Simulation summary

VOF2·H2O [Cm, #8], bands: r2scan
functional: constrained RPA (on r2SCAN's bands without spin)
partially screened Coulomb interaction U of the frontier d bands (cRPA): 6.1 eV
U/W (cRPA, frontier d bands): 4.41
ratio (cost of electron transfer between two ions)/(orbital broadening by hopping): 4.48

AgScSe2 [R-3m, #166]
functional: r2SCAN+rVV10
mass per unit volume: 5.94 g cm⁻³
E_compound − E_competing phases: 38 meV per atom
cohesive energy per atom: 4.43 eV atom⁻¹
lab value: AgScSe2 (orthorhombic, AgErSe2 type, P212121): density = 5.33 g/cm³ (X-ray density)

Pb2TeCl2 [P-3m1]
functional: r2SCAN+rVV10
E_form: -1.02 eV atom⁻¹

CdO4TlV [R3, #146]
functional: r2SCAN
E_form: -1.86 eV atom⁻¹

dicesium selenide [P42/mnm, #136]
functional: PBE
mass per unit volume: 3.07 g cm⁻³
cohesive energy per atom: 2.35 eV atom⁻¹
lab value: Cs2Se (phase not stated): density = 4.39 g/cm³ (pycnometric), cohesive energy = 2.85 eV per atom (heats of formation)

AgCsF2 [P4/mmm, #123]
functional: r2SCAN
total magnetic moment per atom: 0.00 μB/atom

ClCr2F5 [Pmn21, #31]
functional: r2SCAN+U
V/N: 13.1 A^3/atom

AuIn2 [P21/m, #11]
functional: r2SCAN
total magnetic moment per atom: 0.00 μB/atom

CsCuHfTe3 [Cmcm]
functional: PBE
V/N: 33.1 A^3/atom

BrLuO2Pb [Cmcm, #63]
functional: r2SCAN+rVV10
total magnetic moment per atom: 0.00 μB/atom

Ni5Pd3 [P4/mmm, #123]
functional: r2SCAN
mass per unit volume: 10.30 g cm⁻³
E_compound − E_competing phases: 57 meV per atom
cohesive energy per atom: 4.40 eV atom⁻¹
DOS at the Fermi level: 1.28 per eV per atom

RbMgBi [P4/nmm]
functional: r2SCAN+rVV10
mass per unit volume: 5.02 g cm⁻³
cohesive energy per atom: 2.35 eV atom⁻¹

Au4DyIn [F-43m, #216]
functional: PBE
mass per unit volume: 14.25 g cm⁻³
E_compound − E_competing phases: 119 meV per atom
DOS at the Fermi level: 0.16 per eV per atom

iron monosilicide [P6/mmm, #191]
functional: r2SCAN
mass per unit volume: 5.38 g cm⁻³
cohesive energy per atom: 4.81 eV atom⁻¹
DOS at the Fermi level: 0.496 per eV per atom
lab value: FeSi (P213): density = 6.1 g/cm³

Co2Cs2O5 [Cccm, #66]
functional: r2SCAN+U
V/N: 20.5 A^3/atom

MgCd3B4O10 [P1]
functional: r2SCANh
total magnetic moment per atom: 0.00 μB/atom

Rb3KAs2O5 [Cm]
functional: an optimally tuned hybrid (PBE-based, with a spin-orbit correction)
theoretical E_g^dir − E_g (optimally tuned hybrid): 0.05 eV

ZnTiN2 [P63mc]
functional: r2SCAN
theoretical band gap: 1.24 eV

I3SrTl [Cmcm, #63]
functional: PBE
total magnetic moment per atom: 0.00 μB/atom

Hg3Rb2Te4 [P42/mcm, #132]
functional: r2SCAN+rVV10
modulus of rigidity: 8 GPa
Young's modulus of elasticity: 20 GPa

beta-As2BaZn2, treated as non-magnetic
functional: r2SCAN
mass per unit volume: 6.02 g cm⁻³
cohesive energy per atom: 2.96 eV atom⁻¹
DOS at the Fermi level: 0.01 per eV per atom

tetragonal tantalum oxide phosphate, temperature: 1200
functional: PET-MAD corrected by r2SCAN, by classical dynamics at 300 K
α_L(300 K) from MD with a DFT-corrected MLIP: 2.3 ppm/K

Cl6FeMn2 [P42/mnm, #136], transition: Néel
functional: r2SCAN+U fit to orders
T_N^MF (total-energy mapping): 122 K
paramagnetic Curie temperature θ_p by total-energy mapping of magnetic orders: -119 K
width of the magnon spectrum from mapping the energies of magnetic orders onto a spin model: 16 meV
magnon velocity from energy mapping: 5.7 km s⁻¹

B2MgN2Ti2 [R-3m, #166]
functional: PBE
V/N: 9.4 A^3/atom

molybdenum mononitride [Cmce, #64], treated as non-magnetic
functional: r2SCAN
E_form: -0.52 eV atom⁻¹
lab value: MoN (phase not stated): formation enthalpy = -17 kcal/mol, or -0.369 eV/atom

CaFe11O16 [P1, #1]
functional: r2SCAN+U
total magnetic moment per atom: 0.79 μB/atom

SbScTh [P4/nmm, #129]
functional: r2SCAN+rVV10
B_0: 87 GPa

Al4CoPr [Pmma, #51]
functional: PBE
mass per unit volume: 4.74 g cm⁻³
E_compound − E_competing phases: -9 meV per atom
DOS at the Fermi level: 0.29 per eV per atom

Ca12Pt7 [Im-3, #204]
functional: r2SCAN
maximum local moment m_max: 0.04 Bohr magnetons
volume magnetization μ_0M: 0.03 T
unsigned degree of spin polarisation at E_F: 3 %

MgTi2O4 [P-4m2]
functional: PBE
maximum local moment m_max: 0.38 Bohr magnetons
volume magnetization μ_0M: 0.08 T
unsigned degree of spin polarisation at E_F: 56 %
FM stabilisation energy against the most favourable competing order: -2 meV per magnetic atom

Hf2Pd [I4/mcm, #140]
functional: PBE
E_form: -0.44 eV atom⁻¹

BCa2N5 [R-3m, #166]
functional: r2SCAN
static dielectric constant: 7.5